## 6H-SiC in P63mc, +1.5% uniaxial strain along [0001]
non-SCC DFTB (tight binding) results
E_strain: 3.299 meV per atom
uniaxial stress (tension positive): 6.298 GPa

## TiTaGe2 in Pmm2, #25
r2SCAN results
electronic density of states near the Fermi level (within about 0.2 eV): 0.404 states/eV per atom
average Fermi velocity: 6.289 10⁵ m/s